Calculated properties

formula & case & theory & transition-state interatomic distance of the N–N bond broken in the reaction [Å] & lower bound on the imaginary vibrational wavenumber of the transition state [cm⁻¹] \\
\hline
clean Cu(100) & reaction N2H4 → NH2* + NH2* (dissociative adsorption), 1.01 nm² cell & r2SCAN+rVV10 & 1.97 & 539 \\